At the DFT (r2SCAN) level, rhombohedral N4 Zr3 (R-3m, no. 166) shows a volumetric mass density of 6.339 g/cm³, a mean nearest-neighbour distance of 2.152 Å, a lattice constant a of 3.435 Å, a cell length c of 25.36 Å and a closest interatomic contact involving zirconium of 2.052 Å. When N4 Zr3 (cubic (c-N4 Zr3), I-43d) is measured, the density is 7.15 g/cm³.